HSE06 predicts that the Hf self-interstitial (Hf_{i}) in rhombohedral Ca2Hf7O16 (R-3, No. 148) has a transition level above valence band (+1/0) of 4.44 eV and a transition level below conduction band (+1/0) of 1.53 eV. r2SCAN gives the double perovskite Sr2YIrO6 (001) surface (P2_1/c, No. 14) (O-terminated, with 2 Sr beneath and, on the other side, terminated by 2 O, with YIr beneath) a mean surface energy of 1.23 J/m² and a mean tensile surface stress averaged over directions of 0.3 N/m. r2SCAN gives the (10-10) face of silver subfluoride (Ag2F) (Ag-terminated, with F beneath) a surface energy of 0.77 J/m2. r2SCAN gives the monoclinic ZnNbO3F (20-1) surface (C2/m, No. 12) (F-terminated, with Zn and 2 O beneath) an empty surface states below conduction bottom of 0.11 eV and a tensile surface stress averaged over directions of 1.2 N/m. r2SCAN gives the (100) surface of Sr3AlO4F (I4/mcm) (ending in Sr over 2 O) an outer atoms move out from slab middle (Sr) of -0.01 Å. r2SCAN+rVV10 with HSE06 band edges predicts that MgZnSn2As4 (I-4) has a p type limit above valence band of 0.27 eV and a n type limit below conduction band of -0.30 eV. HSE06 predicts that the Li interstitial (Li_{i}) in orthorhombic dithorium oxide phosphate (Th2O(PO4)2) (Cmce, No. 64) (remark: further charges may be stable) has a transition level above valence band (+1/0) of 6.02 eV and a transition level below conduction band (+1/0) of 0.93 eV. r2SCAN gives the (001) surface of Hf3Zr3In2 (Pmmm) (ending in 2 Hf over ZrIn and, on the other side, ending in ZrIn over HfZr) a mean surface energy of 1.81 J/m² and a mean tensile surface stress averaged over directions of 2.1 N/m.